With transition-state theory on ωB97M(2)//PBE0-D3(BJ), we obtain for the gas-phase reaction Ir(iPr-amd)(CO)2 + NH3 → Ir(NH2)(CO)2 + HiPr-amd (iPr-amd: N,N'-diisopropylacetamidinato) (remark: not checked against measurements; the saddle lies below the separated products; the barrier from the reactants' complex may be much higher) a decadic logarithm of the rate per molecule (s⁻¹) at T = 400 °C with 100 Pa of the co-reactant of -2.3.
With transition-state theory on ωB97M(2)//PBE0-D3(BJ), we obtain for the gas-phase reaction Sc(OEt)3 + H2O → Sc(OH)(OEt)2 + EtOH (remark: not checked against measurements; the saddle lies below the separated products; the reactants first form a complex; the barrier from the reactants' complex may be much higher) a decadic logarithm of the rate per molecule (s⁻¹) at T = 200 °C with 100 Pa of the co-reactant of 6.9.
With transition-state theory on ωB97M-V//PBE0-D3(BJ), we obtain for the gas-phase reaction Al(Me-amd)3 + H2O → Al(OH)(Me-amd)2 + HMe-amd (Me-amd: N,N'-dimethylacetamidinato) (remark: not checked against measurements; the saddle lies below the separated products; the reactants first form a complex; the barrier from the reactants' complex may be much higher) a decadic logarithm of the rate per molecule (s⁻¹) at T = 200 °C with 100 Pa of the co-reactant of 3.1, a decadic logarithm of the rate per molecule (s⁻¹) at T = 300 °C with 100 Pa of the co-reactant of 2.8 and a decadic logarithm of the rate per molecule (s⁻¹) at T = 400 °C with 100 Pa of the co-reactant of 2.6.
Calculations on the gas-phase reaction FeCp2 + H2O → FeCp(OH) + CpH with transition-state theory on r2SCAN-D4//PBE0-D3(BJ) (remark: not checked against measurements; the products need a change of spin; the barrier from the reactants' complex may be much higher) yield a decadic logarithm of the rate per molecule (s⁻¹) at T = 200 °C with 100 Pa of the co-reactant of -15.9.